[r2SCAN] monoclinic lanthanum ytterbium aluminum oxide LaYbAl3O7 (P2_1): average QTAIM atomic volume of La = 18.6 Å^3, average QTAIM atomic volume of Yb = 15.5 Å^3, average QTAIM atomic volume of Al = 3.5 Å^3, average QTAIM atomic volume of O = 16.1 Å^3
[r2SCAN] orthorhombic Sr8In2Al intermetallic (Immm): ρ × λ (worst axis) = 102 ×10⁻¹⁶ Ω m²